r2SCAN meta-GGA predicts that tetragonal Zr2TiRu3 (#123) has an energy of formation of -0.72 eV per atom.
r2SCAN meta-GGA gives tetragonal Ca2Pd4AgAs3 (#115) a plasma frequency of 4.04 eV, a rms Fermi velocity of 4.87 ×10⁵ m/s, a resistivity times mean free path of 15.2 ×10⁻¹⁶ Ω m², a lowest plasma frequency of 3.80 eV, a highest plasma frequency of 4.16 eV and a resistivity times mean free path along best axis of 14.4 ×10⁻¹⁶ Ω m².
r2SCAN meta-GGA gives monoclinic Li2SnO3 a mean Bader charge (Li) of 0.91 e, a mean Bader charge (Sn) of 2.49 e and a mean Bader charge (O) of -1.44 e.
r²SCAN+SOC gives monoclinic NaZnAsSe3 (#11) a valence spin splitting of 0.00 meV, a valence spin splitting coefficient α of 0.00 eV Å, a conduction spin splitting of 0.00 meV and a conduction spin splitting coefficient α of 0.00 eV Å.
r²SCAN+rVV10 gives C8H4Br6 (P21/c) an electron mass (at 12° from the normal to the bc plane) of 1.4 m_e, an electron mass (along b) of 2.7 m_e and an electron mass (at 12° from c) of 3.2 m_e.
r2SCAN meta-GGA gives YCo3Ge2 (P6/mmm) a mean Bader basin volume (Y) of 14.7 Å³, a mean Bader basin volume (Co) of 13.8 Å³ and a mean Bader basin volume (Ge) of 14.8 Å³.
r2SCAN meta-GGA gives the 193Ir nuclear gamma resonance (NGR) spectrum of tetragonal Cr3Rh4Ir (#139) an isomer shift against Ir metal (Ir) of 1.07 mm/s.
r2SCAN meta-GGA gives PuCoC2 (Amm2) a resistivity times mean free path along worst axis of 170 ×10⁻¹⁶ Ω m².
r2SCAN meta-GGA predicts that Ti3Mn3SiAs2 (P-62m) has a plasma frequency of 2.32 eV, a rms Fermi velocity of 2.60 ×10⁵ m/s, a resistivity times mean free path of 24.8 ×10⁻¹⁶ Ω m², a lowest plasma frequency of 1.99 eV, a highest plasma frequency of 2.87 eV and a resistivity times mean free path along best axis of 16.8 ×10⁻¹⁶ Ω m².
r2SCAN meta-GGA gives orthorhombic YCoAl4 (#63) an energy of formation of -0.49 eV per atom.
r²SCAN+U gives cubic K2NaMoF6 (#225) a bulk modulus of 48 GPa.
r2SCAN meta-GGA gives orthorhombic Ca3ZnSi2 (#62) a states at the Fermi level of 0.32 per eV per atom.